Simulation summary

| Formula | System | Method | Remark | Normal stress along the film's 4.96 Å in-plane cell edge for bulk material under identical strain (compression negative) [GPa] | in-plane normal stress of the equally strained bulk transverse to the 4.96 Å lattice vector (positive in tension) [GPa] | Magnitude of σ_xy in the identically strained bulk (x along the 4.96 Å cell edge, y in-plane) [GPa] |
|---|---|---|---|---|---|---|
| slab model of the orthorhombic Pca21 Hf0.5Zr0.5O2 (101) surface (free-standing, 8 cation layers) | polar axis c, Hf and Zr in alternate planes, at -1.5% biaxial strain, bare, faces named by its polarization as cut | r2SCAN+rVV10 | not checked against measurements | -6.52 | -5.91 | 0.06 |